DFT results

Q: What does MACE-MPA-0 (machine-learned potential) give for Hf3CN2 (space group #139)?
A: The arithmetic mean of the Voigt and Reuss shear moduli is 172.6 GPa, the E_VRH is 432.3 GPa, the elastic stiffness constant C11 is 520.4 GPa, the elastic stiffness constant C12 is 191.5 GPa, the elastic stiffness constant C13 is 164.5 GPa and the elastic stiffness constant C33 is 535.3 GPa.